Calculated properties

Calculations on MgCd2Hg2S5 [R3m] (at 6 GPa) with r2SCAN meta-GGA yield an orientationally averaged effective hole mass (harmonic average) of 0.316 m₀.
With r2SCAN meta-GGA, we obtain for AuYOS [Cmme] ((001) in-plane biaxial strain of -1%) (remark: doubtful) an orientationally averaged effective hole mass (harmonic average) of 0.309 m₀.
With r2SCAN meta-GGA, we obtain for ScSiIO6 [P312] an orientationally averaged effective hole mass (harmonic average) of 0.792 m₀ and a median optical transition energy E_med of 5.203 eV.
With DFT-LDA, we obtain for C2Cl4N3P [Cmcm] (at 1.5 GPa) an orientationally averaged effective hole mass (harmonic average) of 1.319 m₀.
Calculations on AgAuGeO2 [C2/c] with r2SCAN meta-GGA (remark: doubtful) yield an orientationally averaged effective hole mass (harmonic average) of 0.471 m₀.
With vdW-DF-cx, we obtain for C6H12 [P21/c] (remark: doubtful) an orientationally averaged effective hole mass (harmonic average) of 2.774 m₀.
Calculations on TeAsI [P21/m] (+2.4% (100) biaxial strain, out-of-plane dimension fixed) with GLLB-SC yield an orientationally averaged effective hole mass (harmonic average) of 1.169 m₀.
With HSEsol, we obtain for PtRbCsCl4Br2 [I-4m2] (remark: doubtful) an orientationally averaged effective hole mass (harmonic average) of 1.413 m₀.